formula	space group	system	method	remark	result
amorphous In-Ga-Zn oxide (In:Ga:Zn = 1:4:1)	-	O atom (neighbours Ga at 1.84 Å (which has 4 O), Ga at 1.87 Å (5 O), In at 2.19 Å (5 O)), defect-free, quenched sample 4	r2SCAN ΔSCF	not checked against measurements; a learned potential made the glass	ΔEB(O 1s) with respect to the pristine-film O average 0.06 eV
wurtzite ZnS with 41.7% Ca on the cation sublattice	-	stress-free, Zn28Ca20S48 SQS supercell, one configuration	DFT-LDA	not checked against measurements	thickness coupling coefficient kt² 20.8 %
amorphous InZnO_x (In/Zn = 2/1)	-	O atom (bonded to 2 In and 2 Zn; 3.15 Å from the defect) at interstitial H (charge -1; as H on metal; nearest metals In at 1.8 Å, In at 1.9 Å, Zn at 2.9 Å, In at 3.0 Å and In at 3.2 Å)	LAK on r2SCAN geometries	such values missed their lab check; a learned potential made the glass; usually not the lowest form at this charge	oxygen-17 quadrupolar coupling C_Q -2.19 MHz
α-cristobalite SiO2(101) with a single-silanol surface concentration of 4.9 × 10¹⁴ cm⁻²	-	reaction O-Hf(C5H5)(NMe2)2* + O → O-HfO(C5H5)(NMe2)* + NMe2 (ligand's substitution by a radical; following O-H* + HfCp(NMe2)3 → O-Hf(C5H5)(NMe2)2* + HNMe2; the grafted Hf is bonded to one O of the surface), in-plane supercell area of 1.63 nm²	HSE06-D3(BJ)//r2SCAN+rVV10	-	calculated pre-reaction bandgap of the thin slab with surface states included 5.06 eV; energy of the slab's highest occupied state with respect to vacuum prior to reaction -5.92 eV; slab LUMO energy relative to vacuum before the reaction step -0.86 eV; calculated thin-slab Eg including surface states after reaction and desorption of any gaseous byproduct 2.18 eV; position of the slab's highest filled level on the vacuum scale following the reaction and release of any volatile product -6.40 eV; post-reaction slab LUMO (vs. vacuum, any volatile product removed) -4.22 eV
bare monoclinic HfO2(-111)	-	N atom (in C6H18N3Zr; bonded to 2 C and Zr, and to Hf of the surface; one of 2 alike) of the adsorbed product of the step Zr(NMe2)4 → Zr(NMe2)3* + NMe2*, coverage 0.76 per nm²	r2SCAN on r2SCAN+rVV10 geometries	the product may have lower forms	ground-state Bader charge of N -1.34 e; QTAIM charge of N in the presence of the core hole, including the hole's charge -1.23 e; core-hole-induced increase in the adsorbate's Bader electron count (overestimates CT) 0.24; CLS_max − CLS_min for N 1s over like atoms (initial state) 0.28 eV
zinc-blende CdTe	F-43m	interstitial Te, net spin 1 μB at charge +1 and 0 μB at charge 0	DD-r2SCAN	-	(+1/0) level relative to the valence band maximum 0.42 eV; (+1/0) level's depth below the conduction band minimum 1.38 eV
Ga-site vacancy near the interface of Al2O3 on GaAs(001) terminated by Ga	-	0.1 Å deep in GaAs, measured from interface 1 (upper cation-terminated (001) face of GaAs against Al2O3), 2 As + 3 O neighbours	hybrid DFT (HSE06)	one site in one model; includes a wider rearrangement of the stack; the defect moves or rebonds away from this site; not converged with the cell's size; this method missed its lab check	effective U for charge state 0 -0.46 eV
elementary step SiH2I2* → SiHI2* + H* on δ-phase Ni2Si(100) in the b < a < c axis setting (Ni termination) with I pre-adsorbed at 5.7 per nm²	-	in-plane cell area 1.05 nm²	r2SCAN+rVV10//rev-vdW-DF2	the same calculation in rev-vdW-DF2 missed its lab check on clean surfaces' barriers; an adsorbed state may be short-lived	barrier height from the adsorbed reactant to the transition state 0.22 eV
single Fe adatom at an A step (with a square microfacet) of Cu(111)	-	-	DFT (PBEsol)	the same calculation in r2SCAN+rVV10 missed its lab check on metal adatoms	adatom binding energy at the foot of the step, relative to the free atom (negative if bound) -4.090 eV
C	Fd-3m	Re on C's site, charge 0, spin 1/2, about D2d symmetry, nucleus: Re with 12 C at 1.85 to 2.60 Å, part of the defect and with the most spin	PBEsol on HSE06 geometries	-	atomic spin population (Voronoi partitioning) 0.665 electrons
Si(111) with one CH3 on each top-layer Si atom	-	one impact of a neutral 50 eV Ar atom, perpendicular incidence, aimed 0.1 Å off the highest Si atom, path 0.96 Å from H (2.3 Å above the top) and 0.99 Å from H (2.3 Å above the top), substrate at 0 K, depths from the host's highest atom, positive downward, negative above	r2SCAN molecular dynamics	one trajectory, not a mean	kinetic energy (KE) of the bombarding particle after 28 fs 6.55 eV; kinetic energy (KE) of the bombarding particle after 40.7 fs 4.11 eV; kinetic energy (KE) of the bombarding particle after 73.4 fs 1.61 eV; kinetic energy (KE) of the bombarding particle after 143.6 fs 0.45 eV; kinetic energy (KE) of the bombarding particle after 224.1 fs 0.07 eV; kinetic energy (KE) of the bombarding particle after 304.7 fs 0.55 eV
the aqueous cleavage of the Si-H bond of SiH2(NH2)-H (a cluster model of hydrogen-rich nitride or polysilazane) by F⁻	-	3 further explicit waters, etchant at 1 mol/L, associative path	ωB97M-V/C-PCM//B3LYP-D4	this method missed its lab check	G(INT3, adduct) − G(separated reactants) at 25 °C 22.1 kJ mol⁻¹; Gibbs free energy of the fourth transition state (Si-H bond cleavage) relative to the separated reactants at 25 °C 62.6 kJ mol⁻¹; Gibbs energy of I4 with respect to the separated reactants at 25 °C, broken-bond species with a new group on the centre 27.6 kJ mol⁻¹; ΔG‡ of TS5 measured from the separated reactants (2 H transfers, 25 °C) 34.1 kJ mol⁻¹; Gibbs free energy of the product complex relative to the separated reactants at 25 °C -57.5 kJ mol⁻¹
gas-phase ion-pair formation e⁻ + HfF3(NMe2) → HfF3⁻ + NMe2⁺ (rearranged) + e⁻	-	-	ωB97M-V//ωB97X-D3(BJ)	not checked against measurements	reaction threshold energy from thermochemistry at 0 K 8.64 eV
a free-standing (10-11) film of 6 cation layers cut from hexagonal (P-3m1) La2O3	-	indexed on a 3.9 × 3.9 × 6.1 Å cell, 2×1 cell, with 3 H2O taken up on each face per 55 Å² cell	r2SCAN+rVV10	not checked against measurements; sensitive to the arrangement of H; the k-mesh can miss a band edge	bulk-referenced electron affinity (average of the two surfaces) 1.10 eV
pristine tetragonal W2N (001), isostructural with β-Mo2N	-	ordered monolayer of the thiol C10H5F17S (R-SH → RS* + ½ H2, R = 1H,1H,2H,2H-perfluorodecyl), 2.73 molecules/nm², 1 per cell	rev-vdW-DF2	not checked against measurements	work function of the bare surface 4.25 eV
N on O's site near the interface of amorphous HfO2 on amorphous InGa3Zn2O8	-	1.5 Å into the amorphous InGa3Zn2O8 from interface 1, at a site bonded to 2 Ga + 1 Hf	hybrid DFT (HSE06)	one site in one model; the glass itself may hold the carrier; a nearby site is lower; a lower state of another sort isn't counted; includes a wider rearrangement of the stack; not converged with the cell's size; an unsure charge correction; this method missed its lab check; includes rebonding	mass-weighted atomic displacement on charge capture or emission, ΔQ (+3/+1) 46.2 amu^½ Å
pristine Ru(0001) slab	-	band of the C-H stretch of CH bonded to two C and Ru (4 modes per cell) at the reacting site after the step C5H5* → C5H4* + H* (earlier: Cp is adsorbed alone), in-plane cell area of 1.0 nm²	rev-vdW-DF2	the product may have lower forms	mean internuclear distance r of the bonds taking part in the stretch 1.093 Å
amorphous InGaZnO_x (In/Ga/Zn molar ratio 1/1/4)	-	Zn atom (bonded to 4 O; 3.78 Å from the defect) at an O vacancy holding one H (charge +1; as H on metal; the missing O was bonded to 1 In and 3 Zn; nearest metals Zn at 1.8 Å, Zn at 1.8 Å, Zn at 2.0 Å, In at 2.4 Å and Ga at 3.6 Å)	DFT (r2SCAN)	not checked against measurements; a learned potential made the glass; without the cell's charged background, about 0.2 eV higher per unit of positive charge; with the core hole its sign may differ	Zn 1s binding energy shift in the initial-state approximation, relative to the Zn mean in the pristine film 0.36 eV; ΔEB(Zn 1s, initial state) with respect to the same site in the defect-free cell 0.03 eV
pristine (111) facet of Ag	-	ordered monolayer of the phosphonic acid C12H27O3P (R-PO(OH)2 → RPO3* + H2, R = dodecyl), 3.47 molecules/nm², 1 per cell	rev-vdW-DF2	not checked against measurements	per-molecule reaction energy ΔEr (from the uncoated surface and gaseous reactant, ΔEr < 0 favorable) -0.79 eV; SAM formation energy per area vs the unfunctionalized surface and gas-phase precursor (favorable when negative) -2.7 eV/nm²; work function of the bare surface 4.76 eV
Al2O3/As-terminated In0.5Ga0.5As(001)	-	Ga atom (bonded to 1 O at 1.82 Å and 3 As at 2.50 to 2.61 Å; bonded to the added O; 2.5 Å into the In0.5Ga0.5As from the interface) at an As dangling bond (backed by one As, one Ga and one In) with O in place of the As (charge -2; 1.6 Å into the In0.5Ga0.5As from the interface) in a stack	PBEsol ΔSCF on HSE06 geometries	atoms' shifts narrowly missed their lab check; one small model of the interface; the alloy is an ordered stand-in; includes a wider rearrangement of the stack	Ga 2p BE shift (reference: mean line position inside defect-free In0.5Ga0.5As) -0.68 eV; ΔE_init(Ga 2p) relative to the mean binding energy inside defect-free In0.5Ga0.5As -0.99 eV; Ga 2p final-state shift vs. the average peak position in the interior of the pristine In0.5Ga0.5As 0.31 eV
adsorbed BF3 on Ir(100)	-	-	rev-vdW-DF2	this method missed its lab check	adsorption energy E_ads (negative = bound) -0.20 eV; reaction energy to form it from the gases HF, BH3 and H2 -4.35 eV
AlN	-	Zn_Al-Vac_Al complex, total magnetization (μB): 2 for q = -2, 1 for q = -3, metastable minimum for q = -3	DFT (r2SCAN)	the pair isn't bound at some charges	mass-weighted structural difference ΔQ = (Σ mi ΔR_i²)^½ between charge states -2 and -3 0.99 amu^½ Å; maximum ionic displacement between the -2 and -3 charge states 0.10 Å
rutile SnO2	P4_2/mnm, No. 136	Ag_Sn, charge 0, spin 1/2, about C2h symmetry, nucleus: O with 1 Ag at 2.02 Å and 2 Sn at 2.08 Å, 2.02 Å from the atom with the most spin, mean of 2 alike	DD-PBE0 on HSE06 geometries	-	a_iso(¹⁷O) -19.0 MHz; anisotropic part b of the ¹⁷O hyperfine interaction (A∥ = a_iso + 2b) -5.88 MHz; e²qQ/h for ¹⁷O 9.28 MHz; atomic spin population (Voronoi partitioning) 0.032 electrons
amorphous InGaZnO_x (In/Ga/Zn molar ratio 2/3/1)	-	Ga atom (bonded to 5 O; 3.95 Å from the defect) at an O vacancy (charge 0; the missing O was bonded to 1 In, 1 Ga and 1 Zn; nearest metals In at 1.8 Å, Ga at 2.0 Å, Zn at 2.2 Å, In at 3.3 Å and In at 3.5 Å)	DFT (r2SCAN)	such values missed their lab check; a learned potential made the glass; includes a lasting rearrangement of the glass; the sign means little, as η is near 1	⁷¹Ga quadrupolar coupling constant C_Q -13.6 MHz; ηQ 0.90